Relaxed structures from a DFT study of Ni on Al's site at the threading mixed (a+c) dislocation in AlN (P63mc)

They can include metastable forms and reference structures, such as a clean host or a free molecule. Learned potentials proposed many of the starting structures, and made any amorphous part.

The defect in the dipole's cell (Al335N336Ni, charge +1, net moment 2 μB), relaxed in r2SCAN:
672
Lattice="18.421 -18.8895 1.8583 18.7425 18.8895 -2.6399 0 0 9.9566" pbc="T T T"
N 16.704 11.745 -1.481
N 22.891 11.656 -1.548
Al 27.503 7.239 -1.371
N 19.827 11.699 -1.433
N 15.288 14.505 -1.385
Al 25.942 9.855 -1.259
N 18.454 14.421 -1.265
N 21.546 14.377 -1.293
Al 24.441 7.212 -1.056
Al 13.5 9.941 -1.148
Al 26.077 4.588 -0.994
Al 15.114 7.204 -0.998
Al 22.876 9.874 -0.995
Al 24.459 12.521 -1.022
N 20.372 17.097 -0.994
N 17.286 17.151 -0.992
Al 18.262 7.215 -0.881
Al 21.371 7.203 -0.901
Al 16.655 9.921 -0.945
Al 19.786 9.896 -0.893
Al 15.137 12.655 -0.945
Al 16.839 4.515 -0.793
Al 19.963 4.519 -0.759
Al 23.044 4.522 -0.82
Al 18.296 12.6 -0.806
Al 21.402 12.57 -0.83
Al 34.479 0.985 -0.679
Al 27.891 2.043 -0.723
Al 31.399 1.267 -0.637
Al 18.684 1.819 -0.57
Al 21.771 1.82 -0.586
Al 24.847 1.852 -0.644
Al 16.942 15.33 -0.623
Al 20.058 15.282 -0.593
Al 29.576 -0.482 -0.518
Al 23.59 -0.88 -0.365
Al 26.66 -0.801 -0.369
N 31.863 4.725 -0.416
Al 18.89 18.007 -0.299
Al 33.378 3.723 -0.156
Al 25.46 -3.566 -0.093
Al 9.435 0.453 -0.079
N 30.397 -4.28 -0.006
Al 6.543 0.776 0.043
Al 3.484 0.865 0.045
N 7.09 4.416 -0.023
Al 28.655 -3.466 0.133
Al 27.194 -6.246 0.197
Al 13.179 -3.681 0.232
N 8.837 7.103 0.303
Al 5.424 3.537 0.376
N 10.373 4.272 0.479
N 29.044 4.638 0.468
N 27.464 7.239 0.509
N 10.41 9.922 0.465
Al 30.361 -6.132 0.556
N 8.714 -4.667 0.629
Al 8.616 3.434 0.595
N 25.905 9.876 0.626
Al 11.768 -6.368 0.708
Ni 30.643 3.805 0.746
Al 7.195 6.208 0.696
N 11.968 7.118 0.656
N 7.173 -7.281 0.794
N 24.43 7.207 0.831
N 13.523 9.948 0.769
N 32.613 -1.596 0.88
N 26.091 4.557 0.887
N 15.13 7.193 0.915
N 22.855 9.886 0.897
N 24.411 12.557 0.865
Al 10.259 -9.012 0.987
Al 10.269 -3.874 0.995
N 13.682 4.411 0.966
Al 10.364 6.124 1.043
Al 29.052 6.43 0.955
N 18.274 7.209 1.023
N 21.374 7.2 0.996
N 16.665 9.926 0.963
N 19.781 9.905 1.007
N 15.154 12.674 0.965
Al 32.211 -3.424 1.075
N 16.861 4.495 1.115
N 19.984 4.505 1.142
N 23.062 4.507 1.073
Al 27.478 9.011 1.059
N 18.283 12.621 1.097
N 21.37 12.595 1.067
Al 8.743 -6.412 1.204
N 5.813 -4.578 1.159
N 34.5 1.027 1.223
N 27.926 1.956 1.156
Al 11.94 8.973 1.2
N 31.452 1.331 1.254
N 12.502 1.609 1.328
N 15.61 1.762 1.317
N 18.708 1.801 1.332
N 21.797 1.802 1.315
N 24.875 1.826 1.255
Al 25.996 6.35 1.35
N 20.007 15.318 1.308
N 16.901 15.357 1.283
N 29.546 -0.523 1.351
Al 13.559 6.258 1.421
Al 24.412 8.986 1.385
Al 13.52 11.782 1.363
N 7.785 -1.97 1.49
N 20.531 -0.908 1.542
N 23.613 -0.9 1.535
N 26.668 -0.838 1.524
Al 12.165 3.437 1.542
Al 27.651 3.74 1.474
Al 15.078 9.022 1.461
Al 22.908 11.653 1.54
N 4.713 -1.838 1.592
N 11.315 -1.334 1.628
N 14.354 -0.996 1.635
N 17.444 -0.919 1.573
Al 34.248 -0.807 1.572
Al 16.718 6.314 1.601
Al 19.843 6.312 1.643
Al 22.935 6.308 1.564
Al 18.223 9.013 1.583
Al 21.333 8.991 1.56
Al 16.691 11.726 1.589
Al 19.825 11.687 1.645
N 18.839 18.049 1.6
N 22.314 -14.388 1.698
N 19.192 -14.341 1.705
Al 7.376 -3.75 1.722
N 22.353 -3.619 1.744
Al 31.309 -0.533 1.749
Al 15.326 3.582 1.721
Al 24.627 3.635 1.673
N 33.354 3.781 1.72
Al 15.26 14.454 1.677
N 16.136 -14.269 1.849
N 19.251 -3.615 1.759
N 25.486 -3.592 1.815
N 9.409 0.484 1.784
Al 18.456 3.614 1.784
Al 21.556 3.612 1.768
Al 18.435 14.391 1.809
Al 21.533 14.355 1.79
Al 18.826 -17.981 1.919
N 20.927 -11.687 1.861
N 24.078 -11.735 1.926
N 22.551 -9.019 1.933
N 20.944 -6.317 1.878
N 24.071 -6.32 1.923
N 16.179 -3.634 1.864
N 6.551 0.816 1.933
N 3.501 0.894 1.944
Al 26.468 0.988 1.903
Al 29.584 1.397 1.884
N 17.829 -11.644 1.952
N 19.431 -8.991 1.951
N 17.847 -6.308 1.959
Al 4.384 -3.647 1.97
N 28.672 -3.467 2.028
Al 14.129 0.833 2.01
Al 17.201 0.898 1.996
Al 20.285 0.906 1.986
Al 23.373 0.917 1.958
Al 33.059 1.985 1.986
N 16.343 -8.977 2.121
N 25.698 -9.024 2.06
N 27.223 -6.257 2.107
N 13.153 -3.758 2.099
Al 17.271 17.114 2.078
Al 20.35 17.069 2.081
Al 20.722 -15.298 2.194
N 14.757 -11.601 2.221
N 14.781 -6.338 2.181
Al 19.022 -1.803 2.214
Al 22.106 -1.802 2.195
Al 25.194 -1.767 2.212
Al 28.285 -1.629 2.206
Al 11.17 0.522 2.172
Al 17.649 -15.258 2.266
Al 15.95 -1.824 2.284
Al 9.479 -1.483 2.326
Al 6.333 -1.019 2.268
Al 3.23 -0.927 2.318
N 5.444 3.572 2.284
Al 19.369 -12.581 2.432
Al 22.471 -12.617 2.414
N 13.27 -8.965 2.444
Al 20.82 -4.507 2.382
Al 23.94 -4.499 2.411
Al 12.898 -1.968 2.392
Al 20.984 -9.902 2.504
Al 19.408 -7.198 2.522
Al 22.51 -7.212 2.497
N 30.409 -6.128 2.479
Al 17.745 -4.505 2.454
N 8.628 3.436 2.484
N 30.314 3.7 2.472
Al 16.31 -12.53 2.61
Al 17.901 -9.876 2.606
Al 24.107 -9.93 2.554
Al 25.651 -7.195 2.607
N 11.716 -6.341 2.587
Al 27.119 -4.413 2.562
Al 8.185 1.593 2.641
Al 5.103 1.742 2.643
Al 2.021 1.8 2.639
N 7.223 6.227 2.606
N 11.726 -11.578 2.68
Al 16.348 -7.199 2.687
Al 14.721 -4.548 2.651
Al 31.939 4.605 2.729
Al 27.249 -9.946 2.753
N 10.142 -3.663 2.767
N 28.969 6.369 2.83
Al 14.841 -9.849 2.867
N 10.207 -8.992 2.867
Al 28.802 -7.119 2.871
N 27.429 8.978 2.944
Al 13.284 -12.483 3.015
Al 13.3 -7.2 3.008
N 32.166 -3.428 2.962
Al 7.096 4.376 3.04
N 10.42 6.127 2.966
N 8.687 -6.362 3.083
Al 11.703 -4.551 3.101
Al 30.432 -4.299 3.076
N 11.975 8.964 3.117
N 25.941 6.317 3.237
Al 11.796 -9.835 3.271
N 27.541 3.696 3.347
N 13.587 6.244 3.331
N 24.374 8.968 3.275
N 13.544 11.795 3.28
N 12.145 3.45 3.434
Al 8.808 7.089 3.364
N 15.095 9.022 3.372
N 22.89 11.657 3.43
Al 10.263 -7.241 3.454
N 34.206 -0.771 3.466
Al 29.088 4.656 3.535
N 16.714 6.301 3.507
N 19.821 6.295 3.544
N 22.897 6.282 3.459
N 18.22 9.014 3.487
N 21.315 8.984 3.456
Al 10.383 9.913 3.526
N 16.702 11.748 3.498
N 19.826 11.701 3.545
N 7.276 -3.666 3.588
N 31.278 -0.548 3.624
N 15.305 3.562 3.628
N 24.565 3.596 3.567
Al 10.424 4.299 3.566
Al 27.493 7.247 3.615
N 15.285 14.517 3.596
Al 8.831 -4.623 3.747
N 18.424 3.589 3.688
N 21.512 3.581 3.668
Al 11.95 7.126 3.716
Al 25.939 9.858 3.721
N 18.452 14.425 3.715
N 21.545 14.378 3.686
N 18.843 -17.95 3.821
N 26.434 0.955 3.806
N 29.542 1.36 3.791
Al 13.5 9.943 3.83
Al 7.219 -7.258 3.891
N 4.316 -3.602 3.862
N 14.103 0.799 3.906
N 17.166 0.864 3.895
N 20.246 0.873 3.887
N 23.332 0.88 3.859
N 33.025 2.036 3.866
Al 24.436 7.214 3.922
Al 32.627 -1.673 3.95
N 11.152 0.553 4.048
Al 13.659 4.453 4.027
Al 26.061 4.592 3.991
Al 15.114 7.204 3.981
Al 16.654 9.923 4.034
Al 22.874 9.875 3.983
Al 24.458 12.522 3.956
Al 15.135 12.66 4.034
N 20.37 17.099 3.983
N 17.281 17.162 3.984
N 20.736 -15.271 4.097
N 18.982 -1.836 4.114
N 22.071 -1.834 4.097
N 25.167 -1.8 4.115
N 28.251 -1.677 4.103
Al 18.261 7.216 4.097
Al 21.369 7.204 4.078
Al 19.785 9.898 4.085
Al 21.401 12.571 4.149
N 17.65 -15.229 4.161
N 15.909 -1.863 4.18
N 9.421 -1.38 4.229
N 6.273 -0.966 4.171
N 3.172 -0.881 4.219
Al 31.408 1.226 4.233
Al 27.884 2.035 4.239
Al 16.838 4.515 4.185
Al 19.961 4.519 4.22
Al 23.038 4.523 4.159
Al 18.295 12.603 4.173
N 19.365 -12.562 4.329
N 22.482 -12.594 4.317
Al 5.827 -4.598 4.257
N 17.702 -4.534 4.348
N 20.792 -4.529 4.283
N 23.928 -4.519 4.318
N 12.879 -2.023 4.272
Al 34.483 0.969 4.3
Al 24.844 1.852 4.331
N 20.978 -9.894 4.404
N 19.383 -7.208 4.418
N 22.503 -7.218 4.401
Al 29.568 -0.488 4.441
Al 12.502 1.674 4.398
Al 15.592 1.792 4.391
Al 18.683 1.819 4.408
Al 21.769 1.819 4.392
Al 16.941 15.337 4.356
Al 20.057 15.284 4.386
Al 17.368 -17.043 4.544
N 16.291 -12.513 4.497
N 17.877 -9.872 4.498
N 24.118 -9.923 4.462
N 25.663 -7.204 4.521
N 14.659 -4.586 4.536
N 27.123 -4.442 4.479
N 8.133 1.656 4.532
N 1.97 1.841 4.539
N 5.058 1.788 4.543
N 16.303 -7.216 4.577
Al 7.733 -2.042 4.589
Al 20.507 -0.891 4.619
Al 23.588 -0.88 4.613
Al 26.654 -0.803 4.608
N 31.829 4.61 4.604
N 27.277 -9.953 4.67
Al 4.684 -1.87 4.669
Al 11.286 -1.213 4.723
Al 14.339 -0.954 4.71
Al 17.425 -0.895 4.65
Al 18.889 18.008 4.682
Al 19.236 -14.372 4.786
Al 22.338 -14.417 4.771
N 14.798 -9.863 4.754
N 28.837 -7.131 4.79
Al 19.235 -3.598 4.837
Al 22.33 -3.602 4.817
Al 33.416 3.699 4.814
Al 16.197 -14.309 4.932
N 13.237 -12.505 4.899
Al 20.944 -11.699 4.938
N 13.24 -7.234 4.892
Al 16.176 -3.608 4.949
Al 25.459 -3.567 4.884
Al 9.435 0.453 4.899
Al 17.866 -11.659 5.037
Al 24.074 -11.747 4.994
Al 19.442 -8.989 5.032
Al 22.545 -9.017 5.007
Al 17.851 -6.295 5.042
Al 20.935 -6.305 4.955
Al 24.052 -6.307 4.995
N 11.618 -4.633 4.97
N 30.397 -4.274 4.972
Al 6.543 0.777 5.022
Al 3.484 0.865 5.024
N 7.09 4.416 4.956
Al 25.677 -9.026 5.127
Al 28.65 -3.467 5.105
N 11.742 -9.873 5.152
Al 16.37 -8.977 5.209
Al 27.193 -6.247 5.175
Al 13.178 -3.682 5.211
Al 14.82 -11.631 5.316
N 10.204 -7.279 5.333
Al 14.802 -6.318 5.276
N 8.837 7.103 5.281
Al 5.425 3.537 5.355
N 29.08 4.555 5.419
N 10.41 9.922 5.443
Al 13.315 -8.978 5.541
Al 30.36 -6.13 5.534
N 10.373 4.272 5.457
N 27.475 7.219 5.494
N 8.713 -4.667 5.608
Al 8.616 3.434 5.573
N 11.968 7.119 5.635
N 25.91 9.868 5.606
Al 11.767 -6.369 5.687
Al 30.651 3.558 5.655
Al 7.195 6.208 5.675
N 13.523 9.949 5.747
Al 11.797 -11.605 5.785
N 7.171 -7.278 5.773
N 24.431 7.205 5.809
N 24.413 12.554 5.844
N 32.617 -1.57 5.864
N 13.682 4.411 5.945
N 26.086 4.553 5.871
Al 29.059 6.366 5.915
N 15.13 7.194 5.894
N 16.665 9.928 5.941
N 22.856 9.885 5.875
N 15.152 12.679 5.943
Al 10.258 -9.013 5.966
Al 10.269 -3.874 5.977
Al 10.364 6.124 6.021
N 18.274 7.209 6.001
N 21.374 7.2 5.974
Al 27.485 8.996 6.038
N 19.781 9.905 5.985
N 21.371 12.595 6.045
N 5.813 -4.577 6.138
Al 32.206 -3.417 6.056
N 31.312 1.59 6.122
N 27.922 1.95 6.13
N 16.861 4.495 6.093
N 19.983 4.505 6.12
N 23.059 4.507 6.052
N 18.283 12.623 6.075
Al 8.742 -6.412 6.182
N 34.452 1.041 6.212
N 24.872 1.825 6.231
Al 11.94 8.973 6.179
N 29.56 -0.54 6.319
N 12.502 1.609 6.306
N 15.61 1.761 6.296
N 18.708 1.8 6.31
N 21.796 1.802 6.293
Al 25.996 6.347 6.33
Al 13.52 11.782 6.341
N 20.007 15.319 6.287
N 16.901 15.363 6.261
N 17.312 -17.002 6.444
Al 13.559 6.258 6.399
Al 15.078 9.022 6.439
Al 24.413 8.985 6.364
N 7.785 -1.969 6.469
N 20.532 -0.908 6.521
N 23.614 -0.899 6.514
N 26.675 -0.836 6.505
Al 12.165 3.437 6.52
Al 27.649 3.741 6.45
Al 22.935 6.308 6.542
Al 21.334 8.991 6.538
Al 22.908 11.652 6.518
N 4.712 -1.837 6.57
N 11.314 -1.335 6.606
N 14.353 -0.998 6.613
N 17.444 -0.92 6.551
Al 34.251 -0.799 6.566
Al 16.718 6.314 6.58
Al 19.843 6.312 6.622
Al 18.222 9.014 6.562
Al 16.691 11.728 6.567
Al 19.825 11.688 6.624
N 18.841 18.05 6.58
N 22.315 -14.388 6.676
N 19.197 -14.341 6.682
Al 7.376 -3.75 6.7
N 19.25 -3.615 6.737
N 22.353 -3.619 6.722
Al 31.309 -0.547 6.725
Al 15.326 3.582 6.699
Al 21.555 3.612 6.747
Al 24.623 3.635 6.653
N 33.366 3.81 6.698
Al 15.258 14.459 6.656
N 16.145 -14.272 6.818
N 20.928 -11.687 6.839
N 16.178 -3.635 6.843
N 25.487 -3.592 6.793
N 9.409 0.485 6.763
Al 18.456 3.614 6.762
Al 18.434 14.393 6.787
Al 21.534 14.355 6.769
Al 18.829 -17.985 6.899
N 24.078 -11.735 6.904
N 17.83 -11.646 6.929
N 19.43 -8.992 6.929
N 22.551 -9.019 6.911
N 17.845 -6.31 6.937
N 20.944 -6.317 6.856
N 24.071 -6.32 6.901
Al 4.383 -3.646 6.948
N 6.55 0.816 6.912
N 3.498 0.895 6.922
Al 23.37 0.917 6.937
Al 26.453 0.988 6.886
Al 29.496 1.283 6.89
N 25.698 -9.025 7.038
N 28.67 -3.471 7.002
Al 14.129 0.833 6.989
Al 17.2 0.897 6.974
Al 20.284 0.906 6.964
Al 33.023 2.031 6.979
N 16.339 -8.984 7.098
N 27.222 -6.258 7.085
N 13.153 -3.761 7.078
Al 17.274 17.117 7.063
Al 20.351 17.07 7.06
Al 17.657 -15.26 7.239
Al 20.725 -15.298 7.172
N 14.756 -11.623 7.199
N 14.779 -6.343 7.16
Al 19.022 -1.803 7.193
Al 22.106 -1.802 7.174
Al 25.196 -1.767 7.191
Al 28.282 -1.644 7.19
Al 6.332 -1.019 7.247
Al 11.17 0.522 7.151
Al 15.949 -1.825 7.262
Al 9.477 -1.48 7.304
Al 3.229 -0.927 7.297
N 5.444 3.572 7.262
Al 19.371 -12.581 7.41
Al 22.472 -12.617 7.392
N 13.267 -8.978 7.423
Al 17.744 -4.506 7.432
Al 20.82 -4.507 7.36
Al 23.94 -4.499 7.389
Al 12.897 -1.97 7.371
N 30.381 3.845 7.427
Al 20.984 -9.902 7.482
Al 24.107 -9.93 7.533
Al 19.408 -7.199 7.5
Al 22.51 -7.212 7.475
N 30.409 -6.128 7.456
Al 27.118 -4.415 7.541
N 8.627 3.436 7.462
Al 16.317 -12.535 7.59
Al 17.901 -9.878 7.583
Al 25.651 -7.196 7.586
N 11.716 -6.347 7.566
Al 14.72 -4.551 7.63
Al 8.185 1.593 7.619
Al 5.101 1.742 7.621
Al 2.017 1.8 7.617
N 7.223 6.227 7.584
N 11.726 -11.609 7.653
Al 27.249 -9.946 7.732
Al 16.346 -7.203 7.665
N 10.143 -3.666 7.748
Al 31.999 4.711 7.708
Al 14.839 -9.861 7.844
N 10.211 -9.003 7.845
Al 28.802 -7.119 7.849
N 28.984 6.347 7.799
N 32.161 -3.416 7.939
N 10.42 6.127 7.944
N 27.434 8.973 7.922
Al 13.285 -12.519 7.966
Al 13.298 -7.208 7.986
Al 7.095 4.376 8.018
N 8.689 -6.367 8.061
Al 11.703 -4.556 8.079
Al 30.432 -4.301 8.057
N 11.975 8.963 8.096
Al 11.795 -9.859 8.249
N 25.946 6.314 8.215
N 27.573 3.702 8.324
N 13.587 6.244 8.31
Al 8.808 7.089 8.342
N 24.377 8.966 8.252
N 13.545 11.793 8.258
Al 10.264 -7.249 8.431
N 12.145 3.45 8.412
N 22.9 6.282 8.437
N 15.096 9.021 8.35
N 21.316 8.983 8.434
N 34.214 -0.76 8.454
N 24.574 3.596 8.545
Al 10.424 4.299 8.544
N 16.715 6.301 8.485
N 19.822 6.295 8.522
N 18.221 9.013 8.465
Al 10.383 9.912 8.505
N 7.277 -3.668 8.566
N 31.303 -0.492 8.575
N 15.305 3.562 8.606
N 21.515 3.581 8.647
Al 29.128 4.646 8.554
Al 8.832 -4.627 8.725
N 18.426 3.589 8.666
Al 11.95 7.126 8.695
N 18.831 -17.948 8.801
N 4.317 -3.603 8.84
N 23.335 0.881 8.838
N 26.439 0.961 8.785
N 29.539 1.352 8.771
Al 7.222 -7.263 8.869
Al 32.626 -1.651 8.936
N 14.103 0.799 8.884
N 17.167 0.865 8.874
N 20.247 0.873 8.865
N 33.001 2.06 8.853
N 11.152 0.553 9.026
Al 13.659 4.453 9.005
N 20.735 -15.271 9.075
N 17.65 -15.225 9.135
N 18.984 -1.835 9.092
N 22.073 -1.833 9.075
N 25.172 -1.799 9.092
N 28.262 -1.675 9.079
N 6.274 -0.967 9.15
Al 5.828 -4.6 9.235
N 12.879 -2.023 9.25
N 15.91 -1.862 9.158
N 9.421 -1.38 9.207
N 3.173 -0.882 9.197
N 19.368 -12.561 9.307
N 22.483 -12.594 9.295
N 17.704 -4.532 9.326
N 20.793 -4.528 9.261
N 23.929 -4.517 9.297
N 20.979 -9.894 9.383
N 24.118 -9.923 9.441
N 19.385 -7.206 9.396
N 22.504 -7.217 9.379
Al 12.502 1.674 9.376
Al 15.592 1.792 9.37
Al 17.355 -17.035 9.522
N 16.299 -12.505 9.477
N 17.881 -9.868 9.476
N 25.664 -7.204 9.499
N 14.66 -4.584 9.514
N 27.126 -4.44 9.458
N 8.133 1.655 9.511
N 1.97 1.842 9.516
N 5.058 1.788 9.52
N 27.277 -9.953 9.649
N 16.306 -7.21 9.554
Al 7.734 -2.043 9.567
Al 4.684 -1.87 9.648
Al 17.426 -0.895 9.628
Al 20.508 -0.89 9.598
Al 22.338 -14.417 9.75
N 14.807 -9.845 9.728
Al 11.286 -1.213 9.701
Al 14.34 -0.953 9.688
Al 19.237 -14.371 9.765
N 13.255 -12.443 9.836
N 28.837 -7.132 9.768
Al 19.237 -3.596 9.815
Al 22.331 -3.601 9.796
Al 16.21 -14.299 9.921
Al 20.946 -11.698 9.917
N 13.241 -7.23 9.869
Al 20.937 -6.304 9.934
N 11.62 -4.633 9.948
Al 16.177 -3.606 9.927
Al 17.872 -11.654 10.017
Al 24.075 -11.747 9.973
Al 19.445 -8.987 10.011
Al 22.547 -9.017 9.985
Al 17.854 -6.292 10.02
Al 24.053 -6.306 9.974
N 11.743 -9.869 10.13
Al 25.678 -9.026 10.106
Al 16.377 -8.968 10.187
Al 14.834 -11.604 10.29
N 10.205 -7.278 10.311
Al 14.804 -6.316 10.253
Al 13.317 -8.973 10.517
Al 11.801 -11.6 10.759
N 17.31 -16.995 11.416
